Simulation summary

| Crystal | Space group | Case | Method | Result |
|---|---|---|---|---|
| Ni5Pt4Mn | P4/m, no. 83 | neutral nickel vacancy defect (next to 2 Mn, 4 Ni and 6 Pt), periodic cell with 30 atoms | DFT-r2SCAN | density of states N(E) averaged over approximately E_F ± 0.4 eV 0.904 states/eV per atom; spin polarization ratio near the Fermi energy -45.09 %; total spin magnetic moment of the cell 26.53 μB; maximum spin magnetic moment on a single atom 3.798 μB |
| Sn2AuPd8 | C2/m, no. 12 | - | DFT-r2SCAN | density of states N(E) averaged over approximately E_F ± 0.4 eV 0.425 states/eV per atom |
| NbO (niobium(II) oxide) | Pm-3m, no. 221 | niobium-site rhodium, Rh doping level: 8.33% | DFT-PBEsol | density of states N(E) averaged over approximately E_F ± 0.4 eV 0.431 states/eV per atom; spin polarization ratio near the Fermi energy -4.03 %; total spin magnetic moment of the cell 1.006 μB; maximum spin magnetic moment on a single atom 0.738 μB |
| GaLa4Sb | C2/c, no. 15 | - | r2SCAN+D4 | density of states N(E) averaged over approximately E_F ± 0.4 eV 0.988 states/eV per atom |
| Mg3Ca4 | R-3, no. 148 | neutral calcium vacancy defect (next to 2 Ca and 6 Mg), periodic cell with 28 atoms | HISS | density of states N(E) averaged over approximately E_F ± 0.4 eV 0.712 states/eV per atom |
| Pd3Ge | I4/mcm, no. 140 | palladium-site silver (13-fold site), 1 of 24 replaced | DFT-HSE06 | density of states N(E) averaged over approximately E_F ± 0.4 eV 0.206 states/eV per atom |
| Zn3Cu4Mg | P4/mmm, no. 123 | zinc-site indium (site 3 of 3), 1 of 12 replaced | BEEF-vdW | density of states N(E) averaged over approximately E_F ± 0.4 eV 0.253 states/eV per atom |
| Nb9TaC5 | P3m1, no. 156 | carbon-site silicon (site 5 of 5), Si doping level: 20% | rMGGAC | density of states N(E) averaged over approximately E_F ± 0.4 eV 0.439 states/eV per atom |
| Ag6Cu | R-3m | neutral Cu interstitial, 28-atom cell | DFT-r2SCAN | density of states N(E) averaged over approximately E_F ± 0.4 eV 0.249 states/eV per atom |
| PtTi3C2 | P63/mmc, no. 194 | neutral platinum vacancy defect, periodic cell with 48 atoms | DFT-PBEsol | density of states N(E) averaged over approximately E_F ± 0.4 eV 0.559 states/eV per atom |
| Zr2PdNiCu2Ga2 | P-4m2 | - | DFT-r2SCAN | density of states N(E) averaged over approximately E_F ± 0.4 eV 0.391 states/eV per atom |
| CsCl-type AlIr | - | iridium-site gallium, 1 of 16 replaced | DFT-PBEsol | density of states N(E) averaged over approximately E_F ± 0.4 eV 0.319 states/eV per atom |
| Ir7CdV8 | I4mm, no. 107 | middle dopant–dopant configuration | DFT-r2SCAN | density of states N(E) averaged over approximately E_F ± 0.4 eV 0.893 states/eV per atom |
| Zr2NbSi2 | P4/mbm | - | r2SCAN+D3(BJ)-ATM | density of states N(E) averaged over approximately E_F ± 0.4 eV 0.457 states/eV per atom |
| Ba2Zr6O13 | C2/m | neutral O vacancy (site 1 of 7), 42-atom cell | vdW-DF2 | density of states N(E) averaged over approximately E_F ± 0.4 eV 0.151 states/eV per atom |
| PbSnFe10 | C2/m, no. 12 | - | SOGGA | density of states N(E) averaged over approximately E_F ± 0.4 eV 0.884 states/eV per atom; spin polarization ratio near the Fermi energy -9.98 %; maximum spin magnetic moment on a single atom 2.503 μB |